Simulation summary

- CdZnGaAl2 (I4mm): DFT (LDA) density of states within about 0.2 eV of the Fermi energy 0.244 states/eV per atom
- SrBaPCl (P3m1): DFT-HSE06 calculated smallest valence-to-conduction band gap at the same k-point 2.358 eV